Computed values

- Hf6ZnIn5 [Cmmm]: DFT-r2SCAN L* 74, a* (CIELAB colour) 1, CIELAB b* (+ yellow, − blue) 2, C* 2